DFT results

Formula  Symmetry  System  Theory  Remark  Energy of formation [eV]
NiCoSi4  No. 166  neutral silicon-on-nickel antisite defect, 24-atom supercell, referenced to the pure elements  LDA  doubtful: it includes the strain energy of another functional's geometry  2.8
NbLi4KO5  No. 2  neutral lithium-on-niobium antisite defect, 44-atom supercell, referenced to the pure elements  PBEsol  -  12.4
AlInAs2  No. 46  neutral aluminum-on-arsenic antisite defect (next to 1 Al and 3 In), 32-atom supercell, referenced to the pure elements  r²SCAN+rVV10  doubtful: it includes the strain energy of another functional's geometry  2.9
HgCuBa2S4  No. 123  neutral copper vacancy, 32-atom supercell, referenced to the pure elements  PBEsol  -  0.8